Calculated properties

K5AuI4 (space group C2/m, #12) by PBEsol → lowest optical phonon at the zone centre (negative if imaginary) 29.65 cm⁻¹
LuPt3B (space group P4mm, #99) by r2SCAN → density of states within about 0.2 eV of the Fermi level 0.176 states/eV per atom, Drude plasma energy (mean over directions) 4.568 eV, Drude plasma energy (in the basal plane) 4.439 eV, Drude plasma energy (along c) 4.816 eV, resistivity times mean free path, ρλ (mean over directions) 21.26 10⁻¹⁶ Ω m², resistivity times mean free path, ρλ (in the basal plane) 22.90 10⁻¹⁶ Ω m²
RuB (space group P-6m2), -1% biaxial strain in the (10-10) plane by r2SCAN → lowest optical phonon at the zone centre (negative if imaginary) 554.0 cm⁻¹
Ba2Al6BiSb (space group Amm2, #38) by HSE06 → energy of formation -0.28 eV/atom